First-principles data

When a two-dimensional crystal of Sc₂S₃ (P3̄m1) (thickness of 2 layers) is calculated with HSE06+D3, the calculated smallest valence-to-conduction band gap at the same k-point is 3.396 eV and the directional harmonic mean hole mass ⟨1/mh*⟩⁻¹ is 1.051 m0. As measured, bulk Sc2S3 (Fddd) has a band gap of 2.78 eV. We ran DFT (r2SCAN) on the (110) face of ZrPtPdIn (F4̄3m) (6.9 Å thin film) and found that its surface energy per unit area is 1.38 J/m2. When an Al_Mg center in MgZn₃Si₂O₈ (Imm2) (1-in-4 replacement) is calculated with GAM (remark: doubtful: it includes the strain energy of another functional's geometry), the substitution energy is 2.05 eV. When the (101) surface of Ta4NbIr5 (P4/mmm) (11.3 Å film) is calculated with hybrid DFT (HSE06), the electron work function is 4.26 eV. We ran DFT (PBEsol) on a neutral Cr_Ir center (site 3 of 4) in Cr₂Ir₉Ni (P4/mmm) (supercell size: 48 atoms) (remark: doubtful) and found that its density of states within about 0.4 eV of the Fermi energy is 0.948 states/eV per atom, its spin polarisation near the Fermi level is 8.47 %, its M_tot per cell is 2.194 μ_B and its largest local magnetic moment (spin contribution) is 1.025 μ_B. We ran DFT (PBEsol) on a neutral Si-on-Sn antisite (site 1 of 2) in SnSi6 (Cm) (42-atom cell) and found that its mean radial displacement of the defect's first coordination shell (positive outward) is -0.181 angstrom and its maximum host-atom displacement is 0.205 angstrom. We ran MACE-MPA-0 (machine-learned potential) on Ti₄SiBi₂ (I4/mcm) and found that its shear modulus (VRH average) is 54.24 GPa, its Hill Young's modulus EH is 137.0 GPa, its single-crystal elastic constant C11 is 165.3 GPa, its single-crystal elastic constant C12 is 49.77 GPa, its single-crystal elastic constant C13 is 61.20 GPa and its single-crystal elastic constant C33 is 197.4 GPa. We ran DFT (r2SCAN) on Rb₅NaO₂Te (P4/mmm) and found that its unit-cell edge length a is 5.567 angstrom and its unit-cell edge length c is 10.36 angstrom. When YRh₂As₂ (P4/nmm) is calculated with r²SCAN-L, the density of states within about 0.4 eV of the Fermi energy is 0.552 states/eV per atom. We ran DFT (PBEsol) on a neutral H interstitial in IrCoGa2 (Fm-3m) (32-atom cell) (remark: doubtful) and found that its M_tot per cell is 2.517 μ_B. We ran TASK on I substituting for Se in Cd5Se2Te3 (Cm) (1 in 6) and found that its calculated largest energy gap near the Fermi level is 1.693 eV and its calculated HOMO-LUMO energy gap ΔEHL is 0.000 eV. In the lab, undoped CdSe0.4Te0.6 (alloy) shows a band gap of 1.32 eV (minimum of gap versus composition). When the (010) face of HfVO₄ (P2/c) (10.2 Å thin film) is calculated with DFT (r2SCAN), the largest local magnetic moment (spin contribution) is 0.881 μ_B. We ran DFT (r2SCAN) on a (010)-oriented slab of TiVO₄ (film thickness ca. 8 Å, Miller indices {100} in the underlying tetragonal lattice, S substitution at the outermost O positions) and found that its net magnetic moment μ is 0.17 μ_B/atom. When AlS (C2/m) is calculated with TASK, the electron band mass is 0.50 m0. When WSiGe (Cmmm) is calculated with PET-OMat-S (machine-learned potential), the atomic volume is 14.5 Å³ per atom. When a neutral Oᵢ center in TbRuGa₃ (Pm3̄m) (30-atom simulation cell, with respect to the elemental phases) is calculated with MACE-MPA-0 (machine-learned potential), the ΔEf is -2.83 eV. When In8N4P2SbAs (Cm) is calculated with DFT (PBEsol), the atomic volume is 21.2 Å³ per atom. We ran DFT (PBEsol) on a neutral Cdᵢ center in CdZn₄S₅ (Cm) (30-atom simulation cell, with respect to the elemental phases) and found that its ΔEf is 3.66 eV. When Bi substituting for Hf (4-fold site) in Hf3Ge2 (P4/mbm) (1 in 18) is calculated with BLYP, the density of states within about 0.4 eV of the Fermi energy is 0.590 states/eV per atom. When a neutral V_Cu center (next to 2 Cu, 4 Pt and 6 Zn) in Pt₂Cu₃Zn₃ (Pmmm) (32-atom simulation cell, with respect to the elemental phases) is calculated with r²SCAN+SOC (remark: doubtful: it includes the strain energy of another functional's geometry), the ΔEf is 0.88 eV. We ran vdW-DF3-opt1 on L12 TaRh₃ (remark: doubtful: it includes the strain energy of another functional's geometry) and found that its heat of formation is -0.63 eV atom⁻¹. When the (112̄0) face of CaLaPd₄Ga₂ (P6̄m2) (10.9 Å thin film) is calculated with DFT (PBEsol) (remark: doubtful), the density of states within about 0.2 eV of the Fermi energy is 0.544 states/eV per atom. When the (100) face of tetragonal perovskite CsSrCl₃ (15.5 Å thin film) is calculated with BLYP, the E_vac − E_CBM is 1.48 eV. We ran MACE-MPA-0 (machine-learned potential) on NaLi4NBr2 (R-3m) and found that its heat of formation is -1.03 eV atom⁻¹.